monoclinic Ge2STe (P2_1/m) by hybrid DFT (HSE06) => shortest interatomic distance d_min 2.370 Å
AuAgSn2 (P21/m) by DFT (r2SCAN) => shortest interatomic distance d_min 2.830 Å
monoclinic Lu2O7Zr2 (C2/m) by hybrid DFT (HSE06) => shortest interatomic distance d_min 1.936 Å
monoclinic Cr2FeSe4 (C2/m) by DFT (r2SCAN) => shortest interatomic distance d_min 2.520 Å
monoclinic Ag4SbSe4 (C2/m) by DFT (PBEsol) => shortest interatomic distance d_min 2.567 Å
monoclinic As3GeInZn (Cm) by DFT (r2SCAN) => shortest interatomic distance d_min 2.414 Å
monoclinic Ba3F3N (P2_1/m) by DFT (r2SCAN) => shortest interatomic distance d_min 2.580 Å
monoclinic AuBiSe3Sr (P2_1/m) by DFT (r2SCAN) => shortest interatomic distance d_min 2.593 Å
monoclinic CaO6Sr5 (C2/m) by hybrid DFT (HSE06) => shortest interatomic distance d_min 2.479 Å
monoclinic Cl2CsCu2I (P2_1/m) by hybrid DFT (HSE06) => shortest interatomic distance d_min 2.366 Å
monoclinic AlAs3In4P2 (Cm) by hybrid DFT (HSE06) => shortest interatomic distance d_min 2.373 Å
cryolite-type sodium hexafluoroscandate by hybrid DFT (HSE06) => shortest interatomic distance d_min 2.006 Å